First-principles data

| formula | case | functional | remark | excess energy per surface area (mean of both faces, relative to the crystal and free NH3 at 0 K) [J/m²] |
|---|---|---|---|---|
| substrate-free HfO2 film 6 cation layers thick, cut parallel to the (001) plane of the tetragonal P42/nmc crystal | 1 adsorbed NH3 per face per 25 Å² surface unit cell, indices based on a 3.6 × 3.6 × 5.2 Å unit cell | one-shot HSE06 on r²SCAN+rVV10 orbitals and geometries | not checked against measurements; the film left that phase as it relaxed, and what it became depends on the search | 0.336 |